Computed values

Crystal; Case; Method; Remark; Al 2p3/2 CLS relative to the substrate component [eV]; Al 2p3/2 XPS shift due to initial-state effects, measured from the substrate's own peak [eV]; Al 2p3/2 core-level shift from the substrate line (final-state part only) [eV]
bare amorphous Al2O3; "surface Al atom (bonded to 3 O, and to O of the adsorbate; 0.2 Å below the adsorbate-free surface's top heavy atom) beside intact adsorbed EtOH, coverage 0.90 per nm²"; r2SCAN ΔSCF on r2SCAN+rVV10 geometries; "one small patch, and a learned potential made the glass; at best metastable, as a reacted form is lower"; -0.51; -0.90; 0.39